First-principles data

* Au5Sn (R32), neutral Au-on-Sn antisite, 24-atom cell: DFT (PBE) mean radial shift ⟨Δr⟩ of the defect's first neighbours (negative if inward) -0.031 Å, maximum change in position of a host atom 0.045 Å
* lithium zinc thiophosphate (I-4, no. 82), neutral Zn-on-P antisite defect (Zn(P)), supercell size: 35 atoms: DFT (PBEsol) mean radial shift ⟨Δr⟩ of the defect's first neighbours (negative if inward) 0.181 Å, maximum change in position of a host atom 0.275 Å